Simulation summary

At the derived from AMSET without the carriers' screening of phonons (r²SCAN's bands fitted to HSE06's, with spin-orbit coupling), and from the phonons' Boltzmann equation (r²SCAN+rVV10) level, CdInAlTe4 (I-4) shows an n-type zT_max at 900 K with κ_lat extrapolated from 300 K of 0.96.

At the derived from AMSET without the carriers' screening of phonons (r²SCAN's bands fitted to HSE06's, with spin-orbit coupling), and from the phonons' Boltzmann equation (r²SCAN+rVV10) level, Zn4CdSe5 (I-4m2, #119) shows an n-type zT_max at 900 K with κ_lat extrapolated from 300 K of 0.213.

At the derived from AMSET without the carriers' screening of phonons (r²SCAN's bands fitted to HSE06's, with spin-orbit coupling), and from the phonons' Boltzmann equation (r²SCAN) level, Zn3Se2S (Cc, #9) shows an n-type zT_max at 900 K with κ_lat extrapolated from 300 K of 0.105.

According to derived from AMSET without the carriers' screening of phonons (r²SCAN's bands fitted to HSE06's, with spin-orbit coupling), and from the phonons' Boltzmann equation (r²SCAN), In2PbK2O6 (C2/m, #12) has an n-type zT_max at 900 K with κ_lat extrapolated from 300 K of 0.1103.

At the derived from AMSET without the carriers' screening of phonons (r²SCAN's bands fitted to HSE06's, with spin-orbit coupling), and from the phonons' Boltzmann equation (r²SCAN+rVV10) level, MoSeS (P-3m1, #164) shows an n-type zT_max at 900 K with κ_lat extrapolated from 300 K of 0.52.

At the derived from AMSET without the carriers' screening of phonons (r²SCAN's bands fitted to HSE06's, with spin-orbit coupling), and from the phonons' Boltzmann equation (r²SCAN) level, ZnMgTeSe (P3m1, #156) (temperature: 900, bands: hse06, carriers: electrons, doping: 19) shows an n-type zT_max at 900 K with κ_lat extrapolated from 300 K of 0.125.

At the derived from AMSET without the carriers' screening of phonons (r²SCAN's bands fitted to HSE06's, with spin-orbit coupling), and from the phonons' Boltzmann equation (r²SCAN+rVV10) level, MgSb2Te4 (R-3m) shows an n-type zT_max at 900 K with κ_lat extrapolated from 300 K of 1.41.

According to derived from AMSET without the carriers' screening of phonons (r²SCAN's bands fitted to HSE06's, with spin-orbit coupling), and from the phonons' Boltzmann equation (r²SCAN+rVV10), ZnBa3O4 (R-3c, #167) has an n-type zT_max at 900 K with κ_lat extrapolated from 300 K of 0.273.

At the derived from AMSET without the carriers' screening of phonons (r²SCAN's bands fitted to HSE06's, with spin-orbit coupling), and from the phonons' Boltzmann equation (r²SCAN) level, ZnAlAsSe (R3m) shows an n-type zT_max at 900 K with κ_lat extrapolated from 300 K of 0.222.

At the derived from AMSET without the carriers' screening of phonons (r²SCAN's bands fitted to HSE06's, with spin-orbit coupling), and from the phonons' Boltzmann equation (r²SCAN+rVV10) level, MgHg2Te3 (Cc) shows an n-type zT_max at 900 K with κ_lat extrapolated from 300 K of 1.753.

At the derived from AMSET without the carriers' screening of phonons (r²SCAN's bands fitted to HSE06's, with spin-orbit coupling), and from the phonons' Boltzmann equation (r²SCAN) level, BeHgSe2 (I-42d, #122) shows an n-type zT_max at 900 K with κ_lat extrapolated from 300 K of 0.507.